compound; system; functional; remark; result
(2×1) reconstruction of clean Si(001); band of the Si-H stretch of SiH bonded to two Cl and Ge (one mode per cell) at the reacting site after the step SiH2Cl2(g) → SiHCl2* + H* (at neighbouring atoms of two dimers in one row (bare Ge and bare Ge)), 2.4 nm² cell; r2SCAN+rVV10; the product may have lower forms; "harmonic wavenumber 2230 cm-1; anharmonic wavenumber (Morse estimate) 2150 cm-1; harmonic wavenumber with D in place of H 1605 cm-1"
α-cristobalite SiO2(101) slab bearing 4.9 single silanols (≡Si-OH) per square nanometer of surface; "band of the bend of CH bonded to two C and Ru (mixed with the C-C stretch of CH bonded to two C and Ru; umbrella of CH3 bonded to C; the highest in wavenumber of 5 such; 2 modes per cell) at the reacting site after the step O-H* + Ru(EtCp)(dmpd) → O-Ru(EtCp)* + Hdmpd (dmpd = 2,4-dimethylpentadienyl), 1.6 nm² cell"; r2SCAN+rVV10; "such values missed their lab check in r2SCAN+rVV10; the product may have lower forms"; harmonic wavenumber (intensity-weighted mean) 1400 cm-1